Simulation summary

PBEsol on r2SCAN geometries gives Sc on Ru's site at the top of the slip by 1/3[1-100] on (0001) in Ru (ruthenium) (#194) (remark: not checked against measurements; the reference site may not be converged) a segregation energy (on the site nearest the fault plane, negative if bound) of -0.714 eV.
r2SCAN meta-GGA predicts that Ni on Cu's site at the top of the slip by 1/2[1-10] on (110) in Cu (copper) (#225) (remark: not checked against measurements) has a segregation energy (on the site nearest the fault plane, negative if bound) of 0.089 eV and a segregation energy (on the lowest site near the fault, negative if bound) of -0.001 eV.
PBEsol on r2SCAN geometries predicts that Co on Ir's site at the intrinsic stacking fault on (111) in Ir (iridium) (#225) (remark: not checked against measurements; this method finds another magnetic state) has a segregation energy (on the site nearest the fault plane, negative if bound) of -0.180 eV.
BEEF-vdW on rescaled rev-vdW-DF2 geometries predicts that Sn in place of one Si atom in the top plane of the Co/Si-terminated CoSi(100) surface (remark: the same calculation in rev-vdW-DF2 missed its lab check on pure metals) has a segregation energy (from the like site 4.4 Å deep, negative if this site is favored) of -2.28 eV.